Computed values

Si(111) capped by a monolayer of H, one on each topmost Si, etch step (*Si)SiH2(OH) + HF(g) + H2O(g) → *SiH + H2O(g) + SiH2F(OH)(g) (HF breaking the last Si-Si back bond, with H2O as the proton's relay), surface unit cell of 1.15 nm² by ωB97M-V//r2SCAN+rVV10 (remark: r2SCAN+rVV10 missed its lab check on barriers) => intrinsic activation energy (relative to the adsorbed reactant) 1.39 eV, transition-state energy vs. reactants at infinite separation 0.51 eV, reverse barrier height referenced to the adsorbed products 2.25 eV
SiO₂(101) surface in the α-cristobalite phase with a silanol number of 4.9 OH/nm² (single silanols), etch step (*O)2SiF2 + H2(g) → (*O)SiHF2 + *OH (H2 breaking the Si-O back bond; once the site has reacted with 1 HF), 1.63 nm² supercell by HSE06-D3(BJ)//r2SCAN+rVV10 with a CCSD(T) cluster correction (remark: r2SCAN+rVV10 missed its lab check on barriers) => energy barrier from the adsorbed reactants to the transition state 2.60 eV, relative TS energy (separated reactants = 0) 2.50 eV, ΔE‡_rev 1.51 eV